First-principles data

compound; space group; system; theory; computed smallest direct gap [eV]
orthorhombic AgYBaSe3(110) surface; #63; 12.1 Å film; HSE06; 2.533
tetragonal Sn2BeMgAs4(100) surface; #82; 5.8 Å film; HISS; 1.188
tetragonal VNa2KSe4; #121; -; BEEF-vdW; 0.971
AgTlI2; I4/mcm; (101) surface, 11.1 Å film; TM; 2.342